bcc Nb by DFT (PBE) → density of states within about 0.2 eV of the Fermi energy 1.547 states/eV per atom, average v_F 5.512 10⁵ m/s
CdI2-type PtSe2, biaxially strained by -2% in the (0001) plane by r2SCAN meta-GGA → density of states within about 0.2 eV of the Fermi energy 0.187 states/eV per atom